First-principles data

When gaseous InMe3(CO)⁻ (doublet, anion of: carbonyltrimethylindium) is calculated with ωB97X-D3(BJ), the ZPVE is 3.001 eV.

When gaseous MgFCl⁺ (doublet, cation of: chlorofluoromagnesium) is calculated with ωB97X-D3(BJ), the ZPVE is 0.072 eV.

We ran ωB97X-D3(BJ) on gaseous V(OiPr)2⁺ (triplet, cation of: diisopropoxovanadium) and found that its ZPVE is 5.386 eV.

We ran ωB97X-D3(BJ) on gaseous AsH2(OH)⁺ (doublet, cation of: hydroxyarsine) and found that its ZPVE is 0.804 eV, its smallest harmonic wavenumber is 420 cm^-1 and its maximum harmonic vibrational wavenumber is 3767 cm^-1.

We ran ωB97X-D3(BJ) on gaseous CoI3⁻ (quartet, anion of: cobalt triiodide) and found that its ZPVE is 0.051 eV.

When gaseous MoO(NMe2) (name: (dimethylamido)oxomolybdenum) is calculated with ωB97X-D3(BJ), the ZPVE is 2.312 eV.

When gaseous AsHPh (name: hydrido(phenyl)arsenic) is calculated with ωB97X-D3(BJ), the ZPVE is 2.689 eV.

We ran ωB97X-D3(BJ) on gaseous SeMe (name: methylselenium) and found that its ZPVE is 0.967 eV, its smallest harmonic wavenumber is 528 cm^-1 and its maximum harmonic vibrational wavenumber is 3172 cm^-1.

When gaseous ScCl3(NH3)⁻ (doublet, anion of: amminetrichloroscandium) is calculated with ωB97X-D3(BJ), the ZPVE is 1.112 eV, the smallest harmonic wavenumber is 53 cm^-1 and the maximum harmonic vibrational wavenumber is 3659 cm^-1.

We ran ωB97X-D3(BJ) on gaseous VCp2⁺ (triplet, cation of: bis(cyclopentadienyl)vanadium) and found that its ZPVE is 4.659 eV.

When gaseous Zn(CF3) (name: (trifluoromethyl)zinc) is calculated with ωB97X-D3(BJ), the ZPVE is 0.344 eV, the smallest harmonic wavenumber is 164 cm^-1 and the maximum harmonic vibrational wavenumber is 1094 cm^-1.

When gaseous MgBr⁻ (singlet, anion of: magnesium monobromide) is calculated with ωB97X-D3(BJ), the ZPVE is 0.015 eV and the ω_e is 246 cm^-1.

When gaseous GaBr3(thf)⁺ (doublet, cation of: tribromo(tetrahydrofuran)gallium) is calculated with ωB97X-D3(BJ), the ZPVE is 3.346 eV.

When gaseous RuCpMe(CO)2⁻ (doublet, anion of: dicarbonyl(cyclopentadienyl)(methyl)ruthenium) is calculated with ωB97X-D3(BJ), the ZPVE is 3.688 eV.

When gaseous NbCl5(PH3) (name: pentachloro(phosphine)niobium) is calculated with ωB97X-D3(BJ), the ZPVE is 0.950 eV.

When gaseous GeHMe (name: hydrido(methyl)germanium) is calculated with ωB97X-D3(BJ), the ZPVE is 1.130 eV, the smallest harmonic wavenumber is 152 cm^-1 and the maximum harmonic vibrational wavenumber is 3158 cm^-1.

We ran ωB97X-D3(BJ) on gaseous PO2(OH) (name: hydroxodioxophosphorus) and found that its ZPVE is 0.644 eV, its smallest harmonic wavenumber is 412 cm^-1 and its maximum harmonic vibrational wavenumber is 3823 cm^-1.

When gaseous Mo(C2H4)(CO)2 (name: dicarbonyl(ethylene)molybdenum) is calculated with ωB97X-D3(BJ), the ZPVE is 1.916 eV.

When gaseous HfCl(NH3)⁻ (triplet, anion of: amminechlorohafnium) is calculated with ωB97X-D3(BJ) (remark: a ground state's spin is unsure; more diffuse functions might bind the anion more), the ZPVE is 0.981 eV, the smallest harmonic wavenumber is 18 cm^-1 and the maximum harmonic vibrational wavenumber is 3300 cm^-1.

When gaseous RuH3⁺ (triplet, rearranged, cation of: ruthenium trihydride) is calculated with ωB97X-D3(BJ), the ZPVE is 0.561 eV.

When gaseous HOF⁻ (doublet, in loosely held pieces, anion of: hypofluorous acid) is calculated with ωB97X-D3(BJ), the ZPVE is 0.259 eV.

When gaseous Nb(O)Me3⁺ (doublet, cation of: trimethyloxoniobium) is calculated with ωB97X-D3(BJ), the ZPVE is 2.845 eV.

We ran ωB97X-D3(BJ) on gaseous GaH2(NiPr2) (name: (diisopropylamido)dihydridogallium) and found that its ZPVE is 5.721 eV.

We ran ωB97X-D3(BJ) on gaseous GeHCl⁺ (doublet, cation of: chlorogermylene) and found that its ZPVE is 0.186 eV.